Simulation summary

r2SCAN run on Rb4Hf5O12 (P-3m1) finished: energy offset between the first and second valence bands = 0.07 eV
r2SCAN run on orthorhombic B2 Ir2 Sr1 (Fddd) finished: ρλ along the worst axis = 68.2 ×10⁻¹⁶ Ω m²
r2SCAN run on hexagonal N1 Sb3 Ti5 (P63/mcm) finished: net magnetic moment μ = 0.06 μ_B/atom
r²SCAN+rVV10 run on trigonal Br6 In1 Pb1 Pm1 (P-31c) finished: average Bader volume of Pb = 25.3 Å3, average Bader volume of Pm = 19.0 Å3, average Bader volume of In = 31.8 Å3, average Bader volume of Br = 42.0 Å3
r²SCAN+U+rVV10 shifted to the HSE06 gap run on KNiScCl6 (P312) finished: long-wavelength refractive index = 1.74, electronic contribution to the dielectric constant = 3.03, index of refraction at 589 nm = 1.77, Δn (long-wavelength limit) = 0.030, optical anisotropy Δn (589 nm) = 0.035, Abbe number = 32
r2SCAN run on monoclinic Bi2 Pt3 Sb2 (P21/c) finished: minimum platinum–antimony bond distance d_min = 2.60 Å, minimum platinum–bismuth bond distance d_min = 2.81 Å
r2SCAN run on tetragonal Cu8 Ni4 Y1 (I4/mmm) finished: ε′(633 nm) = -4.7, imaginary dielectric function ε2(633 nm) = 20
r²SCAN shifted to the HSE06 gap run on TlAtO3 (R3m) finished: theoretical blueshift of the absorption onset from the bandgap = 0.02 eV, direct absorption edge (α = 10 μm⁻¹) = 3.12 eV, 589 nm absorption coefficient due to k-conserving transitions = 0.00 per μm, theoretical maximum power conversion efficiency of a 0.5 μm thick solar cell from direct absorption = 12.6 %
r²SCAN+rVV10 run on tetragonal Br4 Cu1 Ga1 (P-42c) finished: electron effective mass for density of states calculations = 0.41 m_e, effective conduction band density of states (300 K) = 6.5e+18 per cm³, energy separation to the next conduction band = 0.51 eV, hole mass = 5.5 m_e, density of states effective mass of holes = 5.3 m_e, effective DOS Nv (T = 300 K) = 3e+20 per cm³
r2SCAN run on trigonal Al2 Si2 Yb1 (P-3m1) finished: ε′(633 nm) = 12, imaginary dielectric function ε2(633 nm) = 13
r²SCAN+rVV10 shifted to the HSE06 gap run on triclinic C14H7NaO8 (P-1) finished: long-wavelength refractive index = 1.91, electronic contribution to the dielectric constant = 3.64, index of refraction at 589 nm = 2.04, Δn (long-wavelength limit) = 0.542, optical anisotropy Δn (589 nm) = 0.753, Abbe number = 6.2
r2SCAN run on CaY2Si2 (P4/mbm) finished: ε′(633 nm) = 5.8, imaginary dielectric function ε2(633 nm) = 17
r²SCAN+U run on Ba2Cu2CmNbO8 (P4/mmm) finished: average Bader volume of Ba = 21.8 Å3, average Bader volume of Cu = 10.0 Å3, average Bader volume of Cm = 16.1 Å3, average Bader volume of Nb = 8.6 Å3, average Bader volume of O = 12.4 Å3
r²SCAN+rVV10 run on BaSrAu2As2 (P-3m1) finished: interband part of Im ε(ω) at a photon energy of 3 eV = 10, interband part of Im ε(ω) at a photon energy of 5 eV = 7.5
r2SCAN run on rhombohedral Co2 Fe1 V1 (R-3m) finished: electric field gradient (EFG) Vzz at iron nuclei = -2.28 ×10²¹ V/m², Fe quadrupolar asymmetry parameter ηQ = 0.23, electric field gradient (EFG) Vzz at cobalt nuclei = 1.38 ×10²¹ V/m², Co quadrupolar asymmetry parameter ηQ = 0.48, Co NQCC (absolute value) = 14.0 MHz, max. NQR freq. (Co) = 2.93 MHz
HSE06 run on RbKAl2Sn2 (P4mm) finished: theoretical bandgap energy = 0.00 eV